Simulation summary

| crystal | symmetry | system | theory | remark | result |
|---|---|---|---|---|---|
| Al4PAs2Sb | P3m1 | (11-20) slab, slab thickness = 8.2 Å | DFT-r2SCAN | - | ionization energy 5.41 eV |
| Al2O3 | R3m | Si at the Al position (6-fold site), 1/14 substitution | r2SCAN+rVV10 | doubtful: it includes the strain energy of another functional's geometry | substitution energy 5.33 eV |